formula & space group & case & functional & result \\
\hline
V3Mn2ReCo3Pt3 & P-1 & - & PET-OMat-S (machine-learned potential) & average volume per atom 12.9 Å³ per atom \\
V-Mo-Ru compound V4Mo3Ru2 & P-3m1 & under an applied pressure of 8 GPa & r²SCAN & lattice parameter a 4.249 angstrom; c-axis length 7.858 angstrom; crystallographic density Dx 9.379 g/cm3; ⟨dNN⟩ 2.579 angstrom; shortest Ru–neighbor distance in the first coordination shell 2.555 angstrom; maximum distance from Ru to its first-shell neighbors 3.016 angstrom \\